{"formula": "In4Ga4P5As3", "sg": "P1", "xc": "DFT (LDA)", "remark": "doubtful: it includes the strain energy of another functional's geometry", "energy relative to the Cm order with 50% unlike pairs [meV/atom]": -1.992}
{"formula": "InGa₂N₃", "sg": "Cm", "case": "Cm-type order, 44% pairs of dissimilar atoms", "xc": "optB88-vdW", "remark": "doubtful: it includes the strain energy of another functional's geometry", "energy relative to the Cm order with 50% unlike pairs [meV/atom]": 19.15}
{"formula": "In₃P₂As", "sg": "Cm", "case": "Cm-type order, 44% pairs of dissimilar atoms", "xc": "DFT-PBEsol", "energy relative to the Cm order with 50% unlike pairs [meV/atom]": 1.705}
{"formula": "SnSSe", "sg": "C2/m", "xc": "PBEsol+D3", "remark": "doubtful: it includes the strain energy of another functional's geometry", "energy relative to the Cm order with 50% unlike pairs [meV/atom]": -3.179}
{"formula": "Nb₃AsP₂", "sg": "Cm", "case": "Cm-type order, 42% pairs of dissimilar atoms", "xc": "PET-OMAD-S (machine-learned potential)", "energy relative to the Cm order with 50% unlike pairs [meV/atom]": 0.902}
{"formula": "GaAlN₂", "sg": "P3m1", "xc": "DFT-r2SCAN", "remark": "doubtful: it includes the strain energy of another functional's geometry", "energy relative to the Cm order with 50% unlike pairs [meV/atom]": 3.064}
{"formula": "Sn3Si5Ge8", "sg": "Cm", "case": "Cm order with 46% unlike pairs", "xc": "GFN1-xTB (tight binding)", "energy relative to the Cm order with 50% unlike pairs [meV/atom]": 10.55}